[HSE06 on r2SCAN geometries] a-InGaZnO4 at a low density of 5.53 g/cm³, Ga atom (neighbours O at 1.80, 1.83, 1.86 and 1.87 Å; nearest metal Zn at 2.92 Å; 2.41 Å from the defect) at interstitial H (charge +1; as a hydroxyl; nearest metals Ga at 2.4 Å, In at 2.7 Å, Ga at 2.8 Å, Zn at 2.9 Å and Ga at 2.9 Å) (remark: such values missed their lab check; a learned potential made the glass): ⁷¹Ga quadrupolar coupling constant C_Q = -17.2 MHz, η_Q = 0.84
[r2SCAN+rVV10 with spin–orbit coupling] single Bi adatom on a freestanding 1T-PtSe2 monolayer (remark: such values missed their lab check): (+/0) thermodynamic transition level above the valence band edge = 0.08 eV, (+/0) thermodynamic transition level below the conduction band edge = 1.31 eV, position of the +1/0 defect transition level relative to E_vac = -5.67 eV, (0/−) thermodynamic transition level above the valence band edge = 0.94 eV, (0/−) thermodynamic transition level below the conduction band edge = 0.46 eV, position of the 0/-1 defect transition level relative to E_vac = -4.81 eV
[r²SCAN] amorphous In-Ga-Zn oxide (In:Ga:Zn = 1:3:6), O atom (bonded to 1 In and 3 Zn; 3.28 Å from the defect) at an O vacancy holding one H (charge +1; as H on metal; the missing O was bonded to 2 Ga and 1 Zn; nearest metals Ga at 1.8 Å, Zn at 2.3 Å, Ga at 2.3 Å, Zn at 3.1 Å and Ga at 3.1 Å) (remark: such values missed their lab check; a learned potential made the glass): NQCC C_Q for ¹⁷O = 1.94 MHz, η_Q = 0.58
[r²SCAN] c-elemental silicon, nitrogen interstitial (N_i), total spin moment of 1 μB in the 0 charge state and 0 μB in the -1 charge state, with a metastable structure in the -1 charge state (remark: one charge would lose its carrier to a band; such values missed their lab check): Franck–Condon shift d_FC in charge state 0, from the geometry of charge state -1 = 0.16 eV, S (q = 0, from the q = -1 geometry) = 8.6, effective phonon energy at charge 0, 0/-1 configuration coordinate = 19 meV, Franck–Condon shift d_FC in charge state -1, from the geometry of charge state 0 = 0.10 eV, S (q = -1, from the q = 0 geometry) = 6.6, effective phonon energy at charge -1, 0/-1 configuration coordinate = 15 meV
[RPBE + defect scattering theory] molybdenum (Mo) in No. 229, argon on a lattice site (Ar_Mo): Δρ_0/c in the dilute limit = 8.15 μΩ cm per at.%
[ωB97M-V/SMD//B3LYP-D4] the aqueous cleavage of the Si-C bond of Si(OSiH3)3-CH3 (a cluster model of a low-k organosilicate) by OH⁻ with N(CH3)4⁺, 3 further explicit waters, etchant at 1 mol/L, its parts already together, associative path (remark: this method missed its lab check): reactant-complex free energy at 25 °C, referenced to the free reactants = 32.6 kJ/mol, ΔG of TS1 for Si-O bond formation at 25 °C with respect to the separate reactants = 52.9 kJ/mol, Gibbs free energy of the intermediate (adduct) relative to the separated reactants at 25 °C = 14.5 kJ/mol, Gibbs free energy of TS2 (Si–C bond cleavage with H transfer) relative to the separated reactants at 25 °C = 126.7 kJ/mol, relative Gibbs energy of the post-reaction complex (25 °C, separated reactants as zero) = -110.4 kJ/mol
[r2SCAN with HSE06 band edges] quartz (silicon dioxide) in No. 154, magnesium interstitial (Mg_i), chemical potentials referenced to the elemental phases (remark: a lower state may be missing; an unsure finite-size correction; not checked against measurements): defect formation energy E^f for a mid-gap Fermi level = -0.32 eV, energetically most favorable charge state, Fermi level halfway between VBM and CBM = 2 e
[r2SCAN with spin–orbit coupling] Rh6Sn4B in P63/mmc, r2SCAN structure: Fermi velocity averaged over the Fermi surface = 4.58 ×10⁵ m/s
[transition-state theory on optB88-vdW//r2SCAN+rVV10] clean TiN (100) facet, reaction tBuCOOH → O2CtBu* + H* (by O-H scission, with the H going to the surface's N; tBuCOOH = pivalic acid), 1.16 nm² supercell, gas pressure 10 Pa (remark: r2SCAN+rVV10 missed its lab check on sticking probabilities; no saddle was found): log10(forward TOF / s⁻¹) at 250 °C, without the back reaction = 4.4
[optB88-vdW//r2SCAN+rVV10] Cu(111) (clean surface), (cyclopentadienyl)tris(dimethylamido)hafnium adsorbed on a full inhibitor layer of 2,2,6,6-tetramethyl-3,5-heptanedione (enol) (bound by Hthd → C11H19O2* + ½ H2; 1.3 per nm²), less one molecule per cell,, surface cell area 1.48 nm² (remark: not checked against measurements): non-dissociative adsorption energy (negative if bound) = -1.58 eV
[ωB97M-V/SMD//B3LYP-D4] the second transition state in the aqueous cleavage of the Si-Sn bond of SiH2(OH)-SnH3 (a cluster model of SiGeSn) by water, 3 further explicit waters, in pure water, direct path with no adduct; at this point: H transfer: q_IAO(central Si) = 1.39 e, IAO atomic charge on the departing Sn atom = 0.14 e
[harmonic transition-state theory on rev-vdW-DF2] reaction CH3CH2OH* + O* → CH3CH2O* + OH* on the W(110) surface (remark: this method missed its lab check on barriers; a lower minimum lies just before the saddle): lg(k_f/s⁻¹) at 200 °C, site-normalised, unit coverages = 10.5, lg(k_f/s⁻¹) at 300 °C, site-normalised, unit coverages = 10.8, lg(k_f/s⁻¹) at 400 °C, site-normalised, unit coverages = 11.0
[optB88-vdW//rev-vdW-DF2] the reaction AlH(hfac)* → Al(hfac)* + H* on Ru(0001), hfac: hexafluoroacetylacetonate (remark: this method puts whole depositions too far uphill): reaction energy at infinite separation of the adsorbed species = -0.23 eV
[r2SCAN ΔSCF on HSE06 geometries] SiO2 on 4H-SiC(1-100), C atom (bonded to 4 Si at 1.88 to 1.89 Å; 6.4 Å into the 4H-SiC from the interface) in a stack (remark: atoms' shifts narrowly missed their lab check; one small model of the interface): C 1s binding energy shift relative to the average inside the 4H-SiC = -0.01 eV
[r2SCAN+rVV10] bare Rh(111) slab, surface Rh atom (bonded to H and 9 Rh, and to C of the adsorbate; 0.1 Å above the adsorbate-free surface's top heavy atom; one of 2 alike) beside intact adsorbed Ru(EtCp)2, θ = 1.01 nm⁻² (remark: partly dissociated, with a bond stretched by over 18%): interatomic distance between bonded Rh and H atoms = 1.97 Å, length of the shortest rhodium–rhodium bond = 2.68 Å, largest bonded Rh–Rh distance = 2.72 Å, rhodium–carbon bond distance to the adsorbate = 2.33 Å
[r²SCAN] ferroelectric orthorhombic hafnium dioxide, Cr_i migration, path: the lowest for long-range travel along one line, charge +3 (remark: the supercell may bias an open shell's anisotropy; not checked against measurements): dE_m/dε for in-plane biaxial strain, (001) plane (ε > 0 in tension) = 104 meV/%, strain sensitivity of the diffusion (migration) barrier, ∂E_m/∂ε, uniaxial stress along [100], tension positive = 81 meV/%
[r2SCAN+rVV10] Ce-doped monoclinic Hf0.5Zr0.5O2 (P21/c) with 6.25% of cation sites substituted, on a (111) polar-phase template at -1% epitaxial strain, in its own energetically favored orientation, one Hf15Zr15Ce2O64 quasirandom configuration (remark: the monoclinic phase is strongly distorted): density = 7.881 g/cc, effective infrared-active mode frequency = 270 1/cm
[a collision-limit estimate on ωB97M(2)//PBE0-D3(BJ)] gas-phase reaction InH2(tBu) → InH2 + tBu (remark: not checked against measurements): upper-bound log10 k(p→∞) at 200 °C, with k in s⁻¹ = -6.4, upper-bound log10 k(p→∞) at 300 °C, with k in s⁻¹ = -2.1, upper-bound log10 k(p→∞) at 400 °C, with k in s⁻¹ = 0.9
[RPBE//rev-vdW-DF2] the reaction MoCl4* + H* → MoCl3* + HCl* on Mo/N-terminated β-Mo2N(001) (remark: this method puts whole depositions too far uphill): reaction energy at infinite separation of the adsorbed species = 2.00 eV
[DFT-LDA] B-doped wurtzite GaN with B on 16.7% of cation sites, (0001) thin film under +3% biaxial strain, one quasirandom Ga40B8N48 supercell (remark: the same calculation in r2SCAN+rVV10 missed its lab check): ordinary component of the high-frequency dielectric tensor, E ⊥ c = 5.92, ε_zz^∞ (z ∥ c) = 5.81
[optB88-vdW//rev-vdW-DF2] cyclo[CCHCHCHCH] adsorbed on the Ni-terminated (100) surface of δ-Ni2Si (lattice axes b < a < c) (remark: the same calculation in rev-vdW-DF2 missed its lab check): formation energy with CH4(g) and H2(g) as reference states = 5.52 eV
[GGA-PBEsol] Ni vacancy on Ni/Si-terminated fluorite NiSi2(110), ideal bulk-truncated surface (remark: the same calculation in r2SCAN missed its lab check on pure metals' adatoms; its lowest form is Si vacancy plus Si on Ni's site; a lower path may exist; this ideal face wouldn't be stable in equilibrium): E_m (∥ [-110]) = 1.31 eV, saddle-point energy E_sp for jumps parallel to [-110], measured from the unreconstructed defect = 1.19 eV
[a collision-limit estimate on ωB97M(2)//PBE0-D3(BJ) with Lindemann falloff] gas-phase reaction CH3C(CH3)NCCH → CH3C(CH2)NCCH + H (remark: not checked against measurements): log10 of the upper-bound rate coefficient in s⁻¹ (300 °C, 100 Pa N2 buffer gas) = -17.0
[B3LYP-D4/C-PCM] nucleophilic cleavage by F⁻ of the Si–N bond in the Si(NH2)3-NHSi(OH)3 cluster model of Si3N4 in aqueous media, 3 added explicit waters, c(etchant) = 1 mol/L, along the associative path (remark: this method missed its lab check; ωB97M-V's Si-N barriers are far below those from measured etch rates): free energy difference at 25 °C between the two points that fix the ωB97M-V barrier (upper minus lower) = 58.5 kJ/mol
[GGA-PBEsol] TaCoSi in Pnma, r2SCAN structure, axes b < a < c: (ρ₀λ)_a, constant mean free path = 77.5 ×10⁻¹⁶ Ω m², (ρ₀λ)_b, constant mean free path = 42.4 ×10⁻¹⁶ Ω m², ρ₀λ product along c (constant mean free path approximation) = 59.1 ×10⁻¹⁶ Ω m², ρλ product (constant mean free path, from the direction-averaged conductivity) = 56.2 ×10⁻¹⁶ Ω m²
[r²SCAN] Σ25 (534)[11-2] symmetric tilt grain boundary in CsCl-type RuAl: largest interstitial void radius, measured to the nearest nucleus = 2.06 Å
[r2SCAN ΔSCF on r2SCAN+rVV10 geometries] clean rutile TiO2(110), surface Ti atom (bonded to 5 O, and to O of the adsorbate; 1.2 Å below the adsorbate-free surface's top heavy atom) beside the adsorbed product of the step MoO2Cl2 → MoO2Cl* + Cl*, θ = 0.87 nm⁻² (remark: its lab check passed, but had no case like this; its calibration, in a metal, may not carry over; the product may have lower forms; less sure for a transition metal in a compound): E_B(Ti 2p3/2) (adsorbate-free surface E_vac = 0, calibrated to one experimental line) = 464.00 eV
[harmonic transition-state theory on optB88-vdW//rev-vdW-DF2] dissociation of adsorbed SiCl3 into adsorbed SiCl2 and Cl on Si/Ti-terminated C54 TiSi2(131) (a < b < c setting) (remark: the same calculation in rev-vdW-DF2 missed its lab check on barriers): log10(k_f/s⁻¹) at 200 °C = 12.3, log10(k_f/s⁻¹) at 300 °C = 12.4, log10(k_f/s⁻¹) at 400 °C = 12.5, log10 of the backward rate constant in site⁻¹ s⁻¹ at 300 °C and unit coverages = 2.1
[transition-state theory on r2SCAN+rVV10] a-Al2O3 with a surface OH coverage of 7.2 per nm², tricarbonyl(trimethylenemethane)ruthenium adsorbed on a full inhibitor layer of acetic acid (bound by AcOH + OH* → C2H3O2* + H2O; 5.4 per nm²), surface cell area 1.11 nm² (remark: not checked against measurements; one patch of a glass that a learned potential made; the reference layer relaxed to a lower form; the slab has a lower form; with estimated vibrations): log10(k_des/s⁻¹) for molecular desorption at 150 °C = 12.3
[PBEsol on r2SCAN+rVV10 geometries] nonpolar o-phase (Pbcn) Hf0.5Zr0.5O2 (110) film with 3 layers of metal ions and vacuum on both sides, bare slab with cations ordered in alternating Hf and Zr planes, Miller indices for a 5.0 × 5.7 × 5.2 Å cell (remark: not checked against measurements): surface energy γ (mean of both faces) = 1.4 J m⁻², relative energy ΔE referenced to monoclinic P21/c bulk = 716.1 meV per cation, parent-crystal ΔE vs. bulk monoclinic (P21/c) = 146.6 meV per cation, absolute electrostatic potential energy difference between the vacuum regions on either side of the slab = 0.00 eV
[r2SCAN+rVV10 on r2SCAN geometries] additional aluminum atom in an amorphous SiOCN matrix containing 11% hydrogen, q = +1, cell-to-cell mean (remark: not checked against measurements; the glass is a bond-switching model): E_m (10 Å, from lowest-energy site) = 3.00 eV